formula & symmetry & case & theory & remark & work function [eV] \\
\hline
Ba1 Ca1 Sr4 & #123 & (110) slab, t_film = 6.7 Å & r²SCAN+SOC & doubtful: the cells may differ in a second way, such as a distortion that only some of them made, so their differences needn't come from the stated change & 2.51 \\
MgZn2-type YbCd2 & - & (10-10) slab, t_film = 15.4 Å & optPBE-vdW & - & 3.42 \\
Au4 Si1 & #20 & (001) slab, t_film = 3.9 Å & LDA & doubtful & 5.02 \\
Co2 Ga3 La3 & #12 & (010) slab, t_film = 10.9 Å & HSE & - & 3.33 \\
Au2 Sn1 Sr1 Zn1 & #119 & (100) slab, t_film = 11.0 Å & HISS & - & 3.93 \\
Hf1 Si2 Ta1 W2 & #42 & (110) slab, t_film = 8.7 Å & GGA-PBEsol & - & 4.17 \\
Ir1 Nb1 & - & (001) slab, ≈10 Å thick, Nb → Ta substitution at the outermost Nb sites & r²SCAN & - & 4.27 \\
In1 Ti5 & #38 & (010) slab, t_film = 8.8 Å & HSE & - & 3.32 \\
Ca3 Pd1 Zn8 & #12 & (100) slab, t_film = 8.7 Å & r²SCAN & - & 3.46 \\
Cr1 N1 Nb1 & #129 & (101) slab, t_film = 5.5 Å & GGA-PBEsol & - & 4.18 \\
Cr2Mn & P-3m1 & (10-11) surface, 9.9 Å film & GGA-PBEsol & - & 4.07 \\
Cl1 H1 Sc1 & #166 & 2D sheet, 2 ML & rVV10 & - & 3.99 \\
Ge1 Zr2 & - & (100) slab, ≈8 Å thick, Ge → Si substitution at the outermost Ge sites & HSE & - & 3.46 \\
LuPb2 & I4/mmm & (100) surface, 9.6 Å film & GGA-PBEsol & - & 3.44 \\
Ni1 Zn3 Zr2 & #194 & (10-10) slab, t_film = 13.2 Å & HISS & - & 3.66 \\
S6 Ta1 W2 & #8 & 2D sheet, 1-layer & EV93 & - & 5.27 \\
Co4 Pt1 Rh2 & #160 & (11-20) slab, t_film = 5.2 Å & GGA-PBEsol & - & 4.73 \\
Ge1 Sc1 Zr1 & #129 & (001) slab, t_film = 15.0 Å & rev-vdW-DF2 & - & 3.38 \\
Te1 Ti3 & - & (111) slab, ≈7 Å thick, Ti → Hf substitution at the outermost Ti sites & WC & - & 4.10 \\
Zr3S & Cmcm & (010) surface, 10.0 Å film & GGA-PBEsol & - & 4.06 \\
Ta2NbP3 & R32 & (10-10) surface, 8.2 Å film & HSE & - & 4.10 \\
ScHfZn2 & P4/mmm & (110) surface, 9.2 Å film & GGA-PBEsol & - & 3.95 \\
CaAuIn & Pnma & (100) surface, 10.9 Å film & HSE12 & - & 2.76 \\
TaIrGe & F-43m & (110) surface, 10.5 Å film & SG4 & - & 4.38 \\